{"formula": "In8N3As5", "sg": "I-4m2", "xc": "DFT-PBEsol", "density of states within about 0.4 eV of the Fermi energy [states/eV per atom]": 0.243}
{"formula": "C54-TiSi2", "case": "Mg dopant on a Ti site, doped with 6.25% magnesium", "xc": "DFT-PBEsol", "density of states within about 0.4 eV of the Fermi energy [states/eV per atom]": 0.356}
{"formula": "platinum gallium germanide (PtGaGe)", "sg": "F-43m", "case": "neutral Ge on the Pt site, 24-atom host supercell", "xc": "DFT-HSE06", "density of states within about 0.4 eV of the Fermi energy [states/eV per atom]": 0.262}
{"formula": "MgAuSb", "sg": "I-4m2", "case": "neutral Au vacancy, under -2% of biaxial strain in the (001) plane, 24-atom cell", "xc": "OFR2", "density of states within about 0.4 eV of the Fermi energy [states/eV per atom]": 0.142}
{"formula": "strontium iridium nitride (Sr3IrN3)", "sg": "P63/m", "xc": "r2SCAN+D3(BJ)", "density of states within about 0.4 eV of the Fermi energy [states/eV per atom]": 0.579}
{"formula": "hafnium tungsten carbide (HfW2C2)", "sg": "R-3m", "case": "neutral W self-interstitial, 35-atom host supercell", "xc": "MS2", "density of states within about 0.4 eV of the Fermi energy [states/eV per atom]": 0.425}
{"formula": "Ir16SiO31", "sg": "R3", "xc": "DFT-r2SCAN", "density of states within about 0.4 eV of the Fermi energy [states/eV per atom]": 0.584}
{"formula": "intermetallic CaMg8Y3", "sg": "P3m1", "case": "Ti dopant on an Y site (next to 3 Ca, 12 Mg and 1 Y), 1-in-9 replacement", "xc": "TASK", "density of states within about 0.4 eV of the Fermi energy [states/eV per atom]": 0.671, "spin polarisation of the electronic states near the Fermi level [%]": 6.30, "maximum local spin moment [Bohr magnetons]": 1.845}
{"formula": "intermetallic TaZn2Ga4", "sg": "I4/mmm", "case": "Sn dopant on a Ga site, 1-in-16 replacement", "xc": "r2SCAN+SOC", "density of states within about 0.4 eV of the Fermi energy [states/eV per atom]": 0.362}
{"formula": "indium selenide (InSe)", "sg": "Pmmn", "case": "Sn dopant on an In site (6-fold site), 1-in-12 replacement", "xc": "r2SCAN+rVV10", "density of states within about 0.4 eV of the Fermi energy [states/eV per atom]": 0.154}
{"formula": "HfNb7Al2C6", "sg": "P3m1", "case": "B substituting for C (site 6 of 6), 4.17% B", "xc": "DFT-r2SCAN", "density of states within about 0.4 eV of the Fermi energy [states/eV per atom]": 0.227}
{"formula": "Nb2CN", "sg": "Cmc21", "case": "B dopant on a N site, 1-in-8 replacement", "xc": "DFT-HSE06", "density of states within about 0.4 eV of the Fermi energy [states/eV per atom]": 0.459}
{"formula": "L21 GaFe2Ti", "case": "neutral Ga on the Ti site, 32-atom host supercell", "xc": "DFT-r2SCAN", "remark": "doubtful", "density of states within about 0.4 eV of the Fermi energy [states/eV per atom]": 0.928, "spin polarisation of the electronic states near the Fermi level [%]": -40.56}
{"formula": "manganese cobalt silicide (Mn2Co3Si)", "sg": "Cmmm", "case": "Ga dopant on a Si site, 1-in-6 replacement", "xc": "DFT-PBEsol", "density of states within about 0.4 eV of the Fermi energy [states/eV per atom]": 0.602, "spin polarisation of the electronic states near the Fermi level [%]": 72.16, "net μ_spin per cell [Bohr magnetons]": 53.02, "maximum local spin moment [Bohr magnetons]": 2.930}
{"formula": "titanium gallium fluoride (TiGaF6)", "sg": "R-3", "case": "neutral Cu at an interstitial site, 32-atom host supercell", "xc": "DFT-HSE06", "density of states within about 0.4 eV of the Fermi energy [states/eV per atom]": 0.050, "spin polarisation of the electronic states near the Fermi level [%]": 29.16, "net μ_spin per cell [Bohr magnetons]": 3, "maximum local spin moment [Bohr magnetons]": 0.786}
{"formula": "titanium niobium silicide (Ti3Nb3Si4)", "sg": "Amm2", "xc": "DFT-HSE06", "density of states within about 0.4 eV of the Fermi energy [states/eV per atom]": 0.264}
{"formula": "intermetallic Pt8CoAuZn6", "sg": "Cmmm", "xc": "DFT-r2SCAN", "density of states within about 0.4 eV of the Fermi energy [states/eV per atom]": 0.314, "spin polarisation of the electronic states near the Fermi level [%]": -10.17, "maximum local spin moment [Bohr magnetons]": 2.214, "Pt4AuZn3–Pt4CoZn3 mixing energy (I4/mmm endmembers as reference) [meV atom⁻¹]": 4.340}
{"formula": "Ba3Hf3As5P", "sg": "Cm", "xc": "DFT (LDA)", "density of states within about 0.4 eV of the Fermi energy [states/eV per atom]": 0.220}
{"formula": "intermetallic ZrAuGa", "sg": "P3m1", "case": "neutral vacancy on the Ga sublattice, 54-atom host supercell", "xc": "DFT-PBEsol", "density of states within about 0.4 eV of the Fermi energy [states/eV per atom]": 0.457}
{"formula": "Ta3CN2", "sg": "P-6m2", "xc": "DFT-HSE06", "density of states within about 0.4 eV of the Fermi energy [states/eV per atom]": 0.293}
{"formula": "intermetallic Ga8Al3", "sg": "C2/m", "xc": "TASK", "density of states within about 0.4 eV of the Fermi energy [states/eV per atom]": 0.346}
{"formula": "Zr3TiWSi3", "sg": "P-6c2", "xc": "mBEEF", "density of states within about 0.4 eV of the Fermi energy [states/eV per atom]": 0.568}
{"formula": "Sc4BBrCl4", "sg": "C2/m", "case": "neutral vacancy on the Sc sublattice (next to 1 B and 5 Cl), 30-atom host supercell", "xc": "DFT-PBEsol", "density of states within about 0.4 eV of the Fermi energy [states/eV per atom]": 0.304}
{"formula": "HfAuCu4", "sg": "F-43m", "case": "neutral Au vacancy, 24-atom cell", "xc": "DFT-r2SCAN", "density of states within about 0.4 eV of the Fermi energy [states/eV per atom]": 0.439}
{"formula": "W8Mo", "sg": "I4/mmm", "case": "neutral N interstitial, 27-atom cell", "xc": "DFT-PBEsol", "density of states within about 0.4 eV of the Fermi energy [states/eV per atom]": 0.572}
{"formula": "Mg4IrRh3", "sg": "R-3m", "xc": "r2SCAN+rVV10", "density of states within about 0.4 eV of the Fermi energy [states/eV per atom]": 0.702}
{"formula": "intermetallic Mg14InSn", "sg": "P4/mmm", "xc": "DFT-PBEsol", "density of states within about 0.4 eV of the Fermi energy [states/eV per atom]": 0.415}
{"formula": "niobium gallium antimonide (Nb5Ga2Sb)", "sg": "I4/mcm", "case": "neutral C at an interstitial site, 32-atom host supercell", "xc": "MS0", "density of states within about 0.4 eV of the Fermi energy [states/eV per atom]": 0.369}
{"formula": "vanadium carbide (V4C3)", "sg": "Cmmm", "case": "neutral C self-interstitial, 28-atom host supercell", "xc": "DFT-PBEsol", "density of states within about 0.4 eV of the Fermi energy [states/eV per atom]": 0.521}
{"formula": "hafnium cobalt silicide (HfCoSi)", "sg": "Pnma", "case": "neutral Co self-interstitial, 24-atom host supercell", "xc": "r2SCAN-L", "density of states within about 0.4 eV of the Fermi energy [states/eV per atom]": 0.601}
{"formula": "titanium tantalum vanadium carbide (TiTa2V3C3)", "sg": "P3m1", "xc": "DFT-PBEsol", "density of states within about 0.4 eV of the Fermi energy [states/eV per atom]": 0.656}
{"formula": "intermetallic Ta7Mo", "sg": "P2/m", "case": "neutral Mo on the Ta site (site 2 of 4), 32-atom host supercell", "xc": "rev-vdW-DF2", "density of states within about 0.4 eV of the Fermi energy [states/eV per atom]": 1.189}